gaseous P(NEt2)(OH), name: (diethylamido)(hydroxo)phosphorus / ωB97M-V//ωB97X-D3(BJ) (remark: not checked against measurements) / adiabatic ionisation energy: 5.70 eV